formula, space group, system, functional, remark, result
LaSiAl, No. 194, -, r²SCAN, doubtful, electronic density of states near the Fermi level (within about 0.2 eV) 0.275 states/eV per atom
Ti2GaN, No. 160, -, GGA-PBEsol, -, electronic density of states near the Fermi level (within about 0.2 eV) 0.463 states/eV per atom; mean carrier speed at the Fermi energy 3.320 10⁵ m/s; GH 116.8 GPa; polycrystalline Young's modulus (Hill) 285.0 GPa; ħω_p (directional average) 3.630 eV; basal-plane Drude plasma energy ħω_p 4.010 eV
MgPt2Ni, No. 65, -, mBEEF, -, electronic density of states near the Fermi level (within about 0.2 eV) 0.525 states/eV per atom; mean carrier speed at the Fermi energy 4.944 10⁵ m/s; spin polarization ratio near the Fermi energy -35.57 %; highest spin magnetic moment among all atomic sites 0.908 Bohr magnetons
Sc4NO3, No. 221, -, AM05, -, electronic density of states near the Fermi level (within about 0.2 eV) 0.310 states/eV per atom
BAl3N3Sb, No. 156, -, r²SCAN+rVV10, -, electronic density of states near the Fermi level (within about 0.2 eV) 0.141 states/eV per atom
ordered Ge0.5Si0.5TiSb, No. 115, -, optB86b-vdW, -, electronic density of states near the Fermi level (within about 0.2 eV) 0.466 states/eV per atom
V2Re, No. 164, -, HISS+SOC, -, electronic density of states near the Fermi level (within about 0.2 eV) 0.512 states/eV per atom; mean carrier speed at the Fermi energy 5.087 10⁵ m/s
AlB2-type zirconium diboride, No. 191, +4.5% shear strain between [11-20] and [1-100], r²SCAN, -, electronic density of states near the Fermi level (within about 0.2 eV) 0.097 states/eV per atom; strain energy per atom 17.23 meV/atom; shearing stress (τ) 11.85 GPa
NbAgCu4, No. 216, -, HSEsol, -, electronic density of states near the Fermi level (within about 0.2 eV) 0.306 states/eV per atom
TiV6Ga, No. 38, -, HSE03+SOC, -, electronic density of states near the Fermi level (within about 0.2 eV) 0.935 states/eV per atom
Zn3Al, No. 194, -, GGA-PBEsol, -, electronic density of states near the Fermi level (within about 0.2 eV) 0.289 states/eV per atom
MgZrIrNi, No. 216, -, GGA-PBEsol, -, electronic density of states near the Fermi level (within about 0.2 eV) 0.597 states/eV per atom; mean carrier speed at the Fermi energy 4.918 10⁵ m/s; GH 44.67 GPa; polycrystalline Young's modulus (Hill) 122.7 GPa; elastic constant C11 184.9 GPa; elastic constant C12 148.8 GPa